DFT results

* Rb2Mg3SiAs4 (C222): r2SCAN+rVV10 Rb 4p orbital occupancy per atom 6.0, band center ε_4p − E_VBM of occupied Rb states -11.47 eV, Si 3p orbital occupancy per atom 2.5, As 4s orbital occupancy per atom 1.7, band center ε_4s − E_VBM of occupied As states -9.94 eV, As 4p orbital occupancy per atom 4.5